Simulation summary

Within DFT-PBEsol, hexagonal In [P63/mmc] (starting from the P63/mmc structure) is found to have an energy relative to the I4/mmm phase of 3.56 meV atom⁻¹.
Within DFT-HSE06, RhPtAl2 [Pmmm] (remark: doubtful: it includes the strain energy of another functional's geometry) is found to have an energy relative to the I4/mmm phase of 11.32 meV atom⁻¹.
NiCu3 [Pmmm] was studied in DFT-HSE06 (remark: doubtful: it includes the strain energy of another functional's geometry), where its energy relative to the I4/mmm phase equals 3.24 meV atom⁻¹.
Within DFT-r2SCAN, orthorhombic BaMg2P2 [Fddd] is found to have an energy relative to the I4/mmm phase of 24.85 meV atom⁻¹.
Within EAM (force field), D019 TiAl3 is found to have an energy relative to the I4/mmm phase of 3.10 meV atom⁻¹.
Within PET-OMat-S (machine-learned potential), TaPt2 [Cmcm] (remark: doubtful) is found to have an energy relative to the I4/mmm phase of 1.63 meV atom⁻¹.
Within RPA@r²SCAN, cubic BaO2 [Fm-3m] (remark: doubtful: it includes the strain energy of another functional's geometry) is found to have an energy relative to the I4/mmm phase of 816.0 meV atom⁻¹.
Within r²SCAN+D4, tetragonal RbCuS [I4/mmm] (starting from the I-4m2 structure) is found to have an energy relative to the I4/mmm phase of 0.00 meV atom⁻¹.